Calculated properties

compound & system & method & remark & harmonic frequency [1/cm] \\
\hline
low-cristobalite SiO$_{2}$(101) (single-silanol coverage: 4.9 nm⁻²) & band of the antisymmetric Ge-O stretch of OH bonded to Ge (one mode per cell) at the reacting site before the step Ge-O-H* + Hf(NMe2)4 → Ge-O-Hf(NMe2)3* + HNMe2 (earlier: GeCl4 binds at O-H and loses Cl as HCl, then H2O replaces the grafted group's Cl with OH, releasing HCl (three times)), 1.6 nm² surface cell & rev-vdW-DF2 & such values missed their lab check in r2SCAN+rVV10 & 747 \\